DFT results

1. B7 Tb3 W1 [Cmcm, no. 63], CB electrons: r²SCAN+SOC (remark: The undoped crystal's own electrons and holes change the coefficient by 10 μV/K or more up to 10²¹ per cm³ at 300 K, up to 10²¹ at 600 K and up to 10²¹ at 900 K, and the second set's often at heavier doping and lower temperature too. Those values hang on the overlap, and on giving electrons and holes the same relaxation time. r2SCAN can close a real gap. In the DFT code and without spin-orbit coupling, HSE06 gives these bands no gap) thermopower at 600 K for a doping level of 1e+18 cm⁻³ -1 uV/K, thermopower at 600 K for a doping level of 1e+19 cm⁻³ -1 uV/K, thermopower at 600 K for a doping level of 1e+20 cm⁻³ -6 uV/K, thermopower at 600 K for a doping level of 1e+21 cm⁻³ -39 uV/K